Task: estimate the HSEsol result for CoNiAgO₄ (P2₁, no. 4).
Answer: calculated direct gap Eg^dir 2.18 eV, mass density 6.15 g/cc and energy relative to competing phases 86 meV atom⁻¹

Task: estimate the r2SCAN result for BaMg2BiSb (Pnma).
Answer: E_f -0.85 eV per atom

Q: What does r2SCAN give for Ta₄TiN₆ (P6₃22, no. 182)?
A: The mean atomic volume is 10.8 Å^3/atom.

Task: estimate the r2SCAN result for GaCu₁₆Li₈Si₇ (Fm3̄m, no. 225).
Answer: plasma energy (minimum over polarisation directions) 6.95 eV, principal plasma energy ratio ħω_p,mid/ħω_p,max 1, total solar absorptance of a smooth, flat surface 28 %, visible light transmittance of a film 10 nm thick 72 %, plasmonic FOM (−Re ε/Im ε) at 633 nm 2.81 and optical reflectivity at a wavelength of 633 nm 78 %

Task: estimate the r2SCAN result for Ga₂Mg₂SrN₄ (P4/m, no. 83).
Answer: mass density 4.78 g/cc, energy relative to competing phases -31 meV atom⁻¹ and cohesive energy 4.17 eV per atom
Measurements on Ga2Mg2SrN4 (tetragonal, I4/m) find a density of 4.77 g/cm³ (173 K, calculated from X-ray cell).

Task: estimate the PBEsol, with the gap widened to HSE06's result for SnKSb (P6₃mc, no. 186) (carriers: electrons).
Answer: electronic dielectric constant with a scissor shift to the HSE06 band gap 10.9 and ε_static (Eg widened to the HSE06 value) 13.6

Task: estimate the G0W0@r2SCAN result for BaCa2 (P-3m1) (start: r²SCAN).
Answer: G0W0 electron lifetime at 2 eV 2.5 fs, G0W0 electron inelastic mean free path at 2 eV 0.9 nm, G0W0 hole lifetime at 2 eV 1.3 fs, inelastic mean free path (IMFP) of 2 eV holes from G₀W₀ 0.8 nm and G0W0 electron inelastic mean free path at 5 eV 0.2 nm

Q: What does r2SCAN give for BiTlO₃ (R3c, no. 161)?
A: The Debye average elastic wave velocity (vm) is 1.25 km s⁻¹, the maximum sound velocity over all directions is 3.85 km s⁻¹, the slowest speed of sound in any crystal direction is 0.58 km s⁻¹, the acoustic impedance Z (polycrystal) is 30.2 MRayl and the Cahill's glass limit of the phonon thermal conductivity at 300 K is 0.48 W/(m·K).

Task: estimate the HSE06 result for InO (I4/mmm, no. 139) (temperature: 300).
Answer: HSE06 κph(300 K) along the crystallographic c axis from the Peierls–Boltzmann equation 20.24 W/(m·K)

Q: What does r2SCAN give for Zr₅Pb₁₀Ba₆O₁₆Se₄S₆ (I4/mmm, no. 139)?
A: The modulus of rigidity is 41 GPa and the Young's modulus (Y) is 106 GPa.

Q: What does r2SCAN+rVV10 give for the (101̄0) facet of cinnabar-type HgSe (P3₂21, no. 154)?
A: The ionisation energy is 5.68 eV.
Measurements on HgSe (F-43m) find an ionisation energy of 5.8 eV (photoelectric threshold).

Task: estimate the r2SCAN+rVV10 result for Pd4Au6Po4Te7 (C2/m).
Answer: modulus of rigidity 15 GPa and Young's modulus (Y) 41 GPa

Task: estimate the Ziman's formula (on r2SCAN's electron-phonon coupling, with PBEsol's spin-orbit correction) result for HfSc₃N₄ (Cmmm, no. 65).
Answer: (1/ρ)(dρ/dT) of the phonon-limited resistivity at 300 K in r2SCAN with any SOC correction 0.525 % per K

Task: estimate the r2SCAN+U result for UCaF₆ (P31m, no. 157).
Answer: mass density 6.47 g/cc

Q: What does r2SCAN give for RhSmCa₂ (P3m1, no. 156)?
A: The hyperbolic bandwidth is 0.00 eV, the CIE 1976 a,b chroma is 3, the lightness L* is 75, the red–green coordinate a* is 0.00, the b* (yellowness/blueness) is 3 and the plasma energy (minimum over polarisation directions) is 1.58 eV.

Q: What does Boltzmann equation in the hybrid HSE06 give for IrV3O9 (C2/c)?
A: The wave-like tunneling fraction of κL at 300 K from the Boltzmann transport equation with HSE06 is 40.12 %, the maximum-to-minimum directional phonon thermal conductivity ratio at 300 K from HSE06 is 1.3, the HSE06 lattice thermal conductivity along the least conductive direction at 300 K is 1.43 W/(m·K), the mean phonon Γ/ω (HSE06, 300 K) is 5.7 % and the average κL at 300 K (HSE06, BTE) is 1.62 W/(m·K).

Task: estimate the r2SCAN result for K₃Ta₃O₁₂B₂ (P6̄2m, no. 189) (temperature: 300, grain: 20).
Answer: LTC in the direction of easiest heat flow at 300 K from the phonon Boltzmann equation at the r2SCAN level 4.62 W/(m·K), average lattice thermal conductivity κL at 300 K without isotope scattering (Boltzmann transport equation, r2SCAN) 2.53 W/(m·K), four-phonon contribution to the total scattering rate of heat-carrying phonons at 300 K (BTE, r2SCAN) 17.0 %, Λ50 at 300 K (phonon BTE, r2SCAN) 8.0 nm, lattice thermal conductivity along the a axis at 300 K from the Boltzmann transport equation with r2SCAN 1.46 W/(m·K) and κph(300 K) parallel to b from the Peierls–Boltzmann equation at the r²SCAN level 1.46 W/(m·K)

Q: What does r2SCAN give for TcHf₂B₂ (P4/mbm, no. 127)?
A: The root mean square Fermi velocity is 5.85 10⁵ m/s, the plasma energy along the a direction is 2.83 eV, the b-axis plasma energy ħω_p is 2.83 eV and the ωp,c is 5.59 eV.

Q: What does r2SCAN, quasi-harmonic to first order give for MoMg₃O₆ (R3, no. 146)?
A: The αV/3 at 300 K (r2SCAN) is 9.6 10⁻⁶/K, the mean αL (r²SCAN, 300–1000 K) is 11.4 10⁻⁶/K, the thermodynamic Gruneisen parameter γth at T = 300 K from the r2SCAN meta-GGA is 1.42 and the r2SCAN thermal pressure coefficient at 300 K is 4.12 MPa/K.

Q: What does r2SCAN+D4 give for CuHf (P4/nmm, no. 129)?
A: The mass density is 12.13 g/cc, the energy relative to competing phases is 25 meV atom⁻¹ and the electronic density of states at the Fermi level N(EF) is 0.54 per eV per atom.

Task: estimate the PBEsol, with HSE06's band energies result for ordered In₀.₂Al₀.₈Sb (I4̄, no. 82) (carriers: electrons) (remark: not converged).
Answer: μe ⊥ c (tetragonal, trigonal or hexagonal) 330 cm²/Vs

Task: estimate the r2SCAN result for BeSiO3 (Aem2).
Answer: modulus of rigidity 68 GPa and Young's modulus (Y) 164 GPa

Q: What does r2SCAN give for Si₃C₄P (P4̄3m, no. 215)?
A: The 58.4 nm reflectivity calculated with time-dependent DFT is 43.8 %, the 30.4 nm reflectivity calculated with time-dependent DFT is 0.88 %, the TD-DFT optical penetration depth δp at λ = 58.4 nm is 8.8 nm and the TD-DFT optical penetration depth δp at λ = 30.4 nm is 47.8 nm.

Q: What does HSE06 give for Cd₃O₂S (Cc, no. 9)?
A: The E_f is -0.90 eV per atom.